Computed values

| formula | space group | case | functional | remark | result |
|---|---|---|---|---|---|
| ordered Sc$_{0.375}$In$_{0.375}$Ga$_{0.25}$N | P2/m, no. 10 | +2.4% biaxial strain in (010), no Poisson relaxation | DFT-PBEsol | - | lowest optical-branch frequency at the BZ center (negative for an imaginary mode) -81.71 cm^-1 |
| TiNiAs | P6$_{3}$/mmc, no. 194 | - | DFT-r2SCAN | doubtful: it relaxed to a cell whose proportions differ from the given one's by over 8% | lowest optical-branch frequency at the BZ center (negative for an imaginary mode) -37.14 cm^-1 |
| AlB$_{3}$PAs$_{3}$ | Pm, no. 6 | - | PET-OMat-S (machine-learned potential) | - | lowest optical-branch frequency at the BZ center (negative for an imaginary mode) 76.43 cm^-1 |
| RbScMgBr$_{6}$ | P312, no. 149 | - | MACE-MPA-0 (machine-learned potential) | - | lowest optical-branch frequency at the BZ center (negative for an imaginary mode) 34.65 cm^-1 |
| Zr$_{6}$InGa$_{2}$N$_{3}$ | C2/m, no. 12 | - | DFT-PBEsol | - | lowest optical-branch frequency at the BZ center (negative for an imaginary mode) 87.61 cm^-1 |
| ordered Zn$_{0.5}$Cd$_{0.5}$SnPAs | C2, no. 5 | +1% [001] uniaxial strain | PET-MAD-S 1.6 (machine-learned potential) | - | lowest optical-branch frequency at the BZ center (negative for an imaginary mode) 64.45 cm^-1 |
| ordered In$_{0.25}$Al$_{0.75}$Se | P6$_{3}$mc, no. 186 | under 4.5 GPa | HSE06+D3(BJ) | - | lowest optical-branch frequency at the BZ center (negative for an imaginary mode) 21.20 cm^-1 |
| Ba2MgAl7 | P-4m2 | - | SevenNet-0 (machine-learned potential) | - | lowest optical-branch frequency at the BZ center (negative for an imaginary mode) 47.01 cm^-1 |
| Mg4RhCu | I422 | +2.25% shear strain between [110] and [001] | DFT-PBEsol | - | lowest optical-branch frequency at the BZ center (negative for an imaginary mode) 105.6 cm^-1 |
| Y$_{3}$SbS$_{2}$ | Immm, no. 71 | - | DFT-HSE06 | - | lowest optical-branch frequency at the BZ center (negative for an imaginary mode) 71.69 cm^-1 |
| Bi2Sb2S3Te3 | R-3m | +4.5% shear strain between [1-100] and [0001] | r2SCAN+D3(BJ) | - | lowest optical-branch frequency at the BZ center (negative for an imaginary mode) 10.03 cm^-1 |
| Rb$_{2}$LiAlF$_{6}$ | Fm-3m, no. 225 | - | DFT-PBEsol | - | lowest optical-branch frequency at the BZ center (negative for an imaginary mode) 111.8 cm^-1 |
| BaSrAgBi | F-43m, no. 216 | under 4 GPa | PBEsol+D3 | - | lowest optical-branch frequency at the BZ center (negative for an imaginary mode) 71.10 cm^-1 |
| Ag$_{2}$In | Cmcm, no. 63 | (001) plane strained biaxially by +1.5% | DFT-HSE06 | - | lowest optical-branch frequency at the BZ center (negative for an imaginary mode) 61.51 cm^-1 |
| MgZn5O6 | P-3m1 | +1% uniaxial strain along [0001] | r2SCAN+D4 | - | lowest optical-branch frequency at the BZ center (negative for an imaginary mode) 67.61 cm^-1; relative permittivity ε$_{r}$ (electronic contribution, averaged over directions) 4.386; zero-frequency electronic refractive index (directional average) 2.094 |
| ZrV$_{3}$C$_{4}$ | Pm-3m, no. 221 | - | DFT-r2SCAN | - | lowest optical-branch frequency at the BZ center (negative for an imaginary mode) 165.2 cm^-1 |
| hexagonal GaTe | - | sheared by +5.4% between the [11-20] and [1-100] axes | r2SCAN+D3(BJ) | - | lowest optical-branch frequency at the BZ center (negative for an imaginary mode) 14.87 cm^-1 |
| ordered InAl$_{0.5}$Ga$_{0.5}$BN$_{3}$ | P1, no. 1 | under 1.5 GPa | DFT-r2SCAN | - | lowest optical-branch frequency at the BZ center (negative for an imaginary mode) 118.3 cm^-1; relative permittivity ε$_{r}$ (electronic contribution, averaged over directions) 5.391; zero-frequency electronic refractive index (directional average) 2.322 |
| ordered W$_{0.5}$Mo$_{0.5}$Si$_{0.5}$Ge$_{1.5}$ | Cm, no. 8 | - | MACE-MPA-0 (machine-learned potential) | - | lowest optical-branch frequency at the BZ center (negative for an imaginary mode) 122.6 cm^-1 |
| Ta8AlGaGe2 | P422 | - | PET-OMAD-S (machine-learned potential) | - | lowest optical-branch frequency at the BZ center (negative for an imaginary mode) 87.43 cm^-1 |
| A15 Cr$_{3}$Si | - | - | PET-OMAD-S (machine-learned potential) | - | lowest optical-branch frequency at the BZ center (negative for an imaginary mode) 217.4 cm^-1 |
| LaCu2Ge2 | I4/mmm | - | MACE-MPA-0 (machine-learned potential) | - | lowest optical-branch frequency at the BZ center (negative for an imaginary mode) 19.88 cm^-1 |
| MgCdZnTe3 | R3m | - | HSEsol | - | lowest optical-branch frequency at the BZ center (negative for an imaginary mode) 30.21 cm^-1 |
| SrAuH3 | R3m | - | SG4 | - | lowest optical-branch frequency at the BZ center (negative for an imaginary mode) 64.40 cm^-1 |
| GeSi$_{3}$C$_{3}$Sn | Pm, no. 6 | - | DFT-r2SCAN | - | lowest optical-branch frequency at the BZ center (negative for an imaginary mode) 89.36 cm^-1 |
| MgGeSb$_{2}$ | I-42d, no. 122 | - | DFT-PBEsol | - | lowest optical-branch frequency at the BZ center (negative for an imaginary mode) 37.09 cm^-1 |
| SrLaAl2Si2 | P-3m1 | - | DFT-PBEsol | - | lowest optical-branch frequency at the BZ center (negative for an imaginary mode) 78.34 cm^-1; basal-plane resistivity due to electron-phonon scattering at 300 K 43.98 μΩ·cm; c-axis electron-phonon resistivity at 300 K 83.32 μΩ·cm; electron-phonon coupling constant λ 0.518; electron mean free path λ (300 K) 4.788 nm |
| Zr3S3SeTe2 | Cm | +3% biaxial strain in the (001) plane, other dimensions held | r2SCAN+D3(BJ) | - | lowest optical-branch frequency at the BZ center (negative for an imaginary mode) 41.19 cm^-1 |
| Cs$_{4}$BeBi$_{2}$ | R-3m, no. 166 | - | DFT-r2SCAN | - | lowest optical-branch frequency at the BZ center (negative for an imaginary mode) 20.31 cm^-1 |
| SbNO | Cc, no. 9 | - | DFT-PBEsol | - | lowest optical-branch frequency at the BZ center (negative for an imaginary mode) 129.3 cm^-1 |
| ZrCoGe$_{2}$ | P4/nmm, no. 129 | - | DFT-HSE06 | - | lowest optical-branch frequency at the BZ center (negative for an imaginary mode) 101.9 cm^-1 |
| Y$_{2}$PTe | R-3m, no. 166 | - | DFT-PBEsol | - | lowest optical-branch frequency at the BZ center (negative for an imaginary mode) 129.5 cm^-1; basal-plane resistivity due to electron-phonon scattering at 300 K 17.17 μΩ·cm; c-axis electron-phonon resistivity at 300 K 44.38 μΩ·cm; electron-phonon coupling constant λ 0.271; electron mean free path λ (300 K) 9.505 nm |